GeSiC(11-20) surface [P3m1], 9.9 Å thick layer by DFT (LDA) => D(E) averaged from about 0.2 eV below to about 0.2 eV above EF 0.256 states/eV per atom
TiNbC₂(10-10) surface [R-3m], 4.5 Å thick layer by DFT-PBEsol (remark: doubtful: it includes the strain energy of another functional's geometry) => surface energy per unit area 4.33 J m-2
MoAl₂ [Cmmm], substitutional Ga impurity at the Al site (site 2 of 3), 1-in-36 replacement by DFT-PBE => ΔE_sub 0.28 eV
Li₃PSeS₃ [Cm] by DFT-PBE => ρ_calc 2.261 g/cc, ⟨dNN⟩ 2.233 angstrom, unit cell dimension a 8.048 angstrom, unit cell dimension b 8.042 angstrom, c-axis length 6.488 angstrom, angle β between the conventional lattice vectors a and c 127.5 deg
SiGe₃ [Cm] by DFT (r2SCAN) => average distance from Si to its 4 nearest neighbors 2.394 angstrom, average distance from Ge to its 4 nearest neighbors 2.444 angstrom
NiCr₂Se₄ [Fd-3m] by RPBE (remark: doubtful) => D(E) averaged from about 0.4 eV below to about 0.4 eV above EF 0.546 states/eV per atom, spin polarization near EF 59.12 %, maximum local spin moment 2.696 μ_B
In5As3Sb2 [Cm] by DFT-PBE => unit cell dimension a 14.91 angstrom, unit cell dimension b 4.510 angstrom, c-axis length 11.03 angstrom, ρ_calc 5.365 g/cc, ⟨dNN⟩ 2.719 angstrom, angle β between the conventional lattice vectors a and c 119.6 deg
In₄P₃As [R3m] by rSCAN => computed max. energy gap near EF 0.497 eV, computed highest occupied to lowest unoccupied eigenvalue gap 0.497 eV
In₃GaSb₄ [P-43m] by PET-OMAD-S (machine-learned potential) => vL (polycrystal) 3.532 km/s, isotropic aggregate VS 1.939 km/s, Debye temperature ΘD from the average sound velocity 200.7 K
PdNiGe₂(010) surface [Pmc2₁], 12.0 Å thick layer by DFT (r2SCAN) (remark: doubtful: it includes the strain energy of another functional's geometry) => surface energy per unit area 1.58 J m-2
Mg₂TiGeO₆ [R3], neutral Ti monovacancy, supercell size: 40 atoms by DFT-PBEsol => total spin magnetic moment of the cell 4 μ_B, maximum local spin moment 0.517 μ_B
Ni₂GeSi(100) surface [Pmn2₁], 10.1 Å thick layer by DFT (LDA) => work function 4.75 eV